First-principles data

Si–Si bond oxidation by H2O2 in the presence of HF in water (Si(SiH3)(OH)2-SiH3 cluster model of Si) (extra explicit H2O: 3, etchant: 1 M and preassociated, oxidation: multistep) was studied in ωB97M-V/C-PCM//B3LYP-D4 (remark: this method missed its lab check; the change with temperature is unreliable), where its log10 of the Eyring rate per bond in s⁻¹ (80 °C, 1 mol/L of preassociated etchant) equals -2.6. Within LAK on r2SCAN geometries, an In atom (neighbours O at 2.10, 2.12, 2.14 and 2.14 Å; nearest metal In at 3.13 Å; 2.18 Å from the defect) with the most spin in its sphere at an O vacancy (charge +1; the missing O was bonded to 2 In, 1 Ga and 1 Zn; nearest metals Ga at 1.9 Å, Zn at 2.0 Å, In at 2.2 Å, In at 2.3 Å and Ga at 3.7 Å) in InGaZnO4 quenched into the amorphous state at 270 K ps⁻¹ (remark: not checked against measurements; a learned potential made the glass; it may ionize in a larger cell; the isotropic part lacks core polarization; this form is never the stable one in HSE06) is found to have an isotropic ¹¹⁵In hyperfine coupling of 1373 MHz, a principal ¹¹⁵In hyperfine value (smallest in size) of 1345 MHz, a principal ¹¹⁵In hyperfine value (middle in size) of 1348 MHz and a principal ¹¹⁵In hyperfine value (largest in size) of 1426 MHz. Sr-doped tetragonal (P42/nmc) Hf0.25Zr0.75O2 with Sr on 3.12% of cation sites and compensating vacancies on 1.56% of O sites (zero external stress, random alloy modelled by one Zr24Hf7SrO63 SQS) was studied in GGA-PBEsol (remark: the same calculation in r2SCAN+rVV10 missed its lab check; the tetragonal cell is distorted, and is tetragonal only on average), where its mean static permittivity (at fixed strain) equals 37.1, its lowest principal static permittivity (at fixed strain) equals 27.0, its middle principal static permittivity (at fixed strain) equals 41.0 and its highest principal static permittivity (at fixed strain) equals 43.4. a shorted capacitor of wurtzite Al0.67Sc0.33N (0001) between Ti-ended TiN(111) electrodes (8 cation planes thick, ordered alloy with zigzag chains of the rarer cation, rock-salt TiN strained to fit the film, abrupt single-domain model, with 1 N added for each outermost cation at its top interface, polarized toward the top interface, planes counted from the interface that the polarization points away from) was studied in r2SCAN+rVV10 (remark: not checked against measurements; the electrode is strained by up to 5.6%), where its out-of-plane polar cation-anion offset in cation plane 1 equals 0.64 Å, its out-of-plane polar cation-anion offset in cation plane 2 equals 0.53 Å, its out-of-plane polar cation-anion offset in cation plane 3 equals 0.54 Å, its out-of-plane polar cation-anion offset in cation plane 4 equals 0.55 Å, its out-of-plane polar cation-anion offset in cation plane 5 equals 0.54 Å and its out-of-plane polar cation-anion offset in cation plane 6 equals 0.54 Å.